formula  symmetry  case  method  remark  result
khatyrkite (CuAl₂)  -  Li atom occupying a Cu lattice site  r2SCAN  not checked against measurements  lowest principal value of the elastic dipole (positive if it expands the crystal) 0.3 eV; middle principal value of the elastic dipole (positive if it expands the crystal) 1.6 eV; highest principal value of the elastic dipole (positive if it expands the crystal) 1.6 eV
diamond cubic Si  Fd-3m  In on Si's site next to interstitial C, in its lowest form at each charge  HSE06  -  lowest principal value of the elastic dipole (positive if it expands the crystal) (charge 0) 0.2 eV; middle principal value of the elastic dipole (positive if it expands the crystal) (charge 0) 13.4 eV; highest principal value of the elastic dipole (positive if it expands the crystal) (charge 0) 21.7 eV
w-AlN  -  Be atom occupying an Al lattice site, ground-state configuration in each charge state  DD-r2SCAN  not checked against measurements  lowest principal value of the elastic dipole (positive if it expands the crystal) (charge 0) -3.5 eV; middle principal value of the elastic dipole (positive if it expands the crystal) (charge 0) -3.5 eV; highest principal value of the elastic dipole (positive if it expands the crystal) (charge 0) -0.3 eV
wurtzite GaN  -  Li interstitial, lowest-energy structure on the migration pathway  r2SCAN  not checked against measurements  lowest principal value of the elastic dipole (positive if it expands the crystal) (charge +1, Fermi level at the valence band top) 4.2 eV; middle principal value of the elastic dipole (positive if it expands the crystal) (charge +1, Fermi level at the valence band top) 7.6 eV; highest principal value of the elastic dipole (positive if it expands the crystal) (charge +1, Fermi level at the valence band top) 7.6 eV
θ-Al₂O₃  -  H interstitial, ground-state configuration in each charge state  r2SCAN  not checked against measurements  lowest principal value of the elastic dipole (positive if it expands the crystal) (charge +1, Fermi level at the valence band top) -0.8 eV; middle principal value of the elastic dipole (positive if it expands the crystal) (charge +1, Fermi level at the valence band top) 3.5 eV; highest principal value of the elastic dipole (positive if it expands the crystal) (charge +1, Fermi level at the valence band top) 6.0 eV
MgO  Fm-3m  C on O's site, in its lowest form at each charge  r2SCAN  the supercell may bias an open shell's anisotropy; not checked against measurements  lowest principal value of the elastic dipole (positive if it expands the crystal) (charge -1, Fermi level at the valence band top) 6.0 eV; middle principal value of the elastic dipole (positive if it expands the crystal) (charge -1, Fermi level at the valence band top) 12.0 eV; highest principal value of the elastic dipole (positive if it expands the crystal) (charge -1, Fermi level at the valence band top) 12.0 eV
monoclinic hafnium zirconium oxide HfZrO₄  Pc  Mn interstitial, ordered alloy, lowest-energy configuration along the migration path  HSE06  a rival form or path lies close; the supercell may bias an open shell's anisotropy; not checked against measurements  lowest principal value of the elastic dipole (positive if it expands the crystal) (charge +3, Fermi level at the valence band top) 13.8 eV; middle principal value of the elastic dipole (positive if it expands the crystal) (charge +3, Fermi level at the valence band top) 19.1 eV; highest principal value of the elastic dipole (positive if it expands the crystal) (charge +3, Fermi level at the valence band top) 37.4 eV
hcp Ru  P63/mmc  Nb on Ru's site  PBEsol  this method missed its lab check  lowest principal value of the elastic dipole (positive if it expands the crystal) 7.6 eV; middle principal value of the elastic dipole (positive if it expands the crystal) 7.6 eV; highest principal value of the elastic dipole (positive if it expands the crystal) 9.7 eV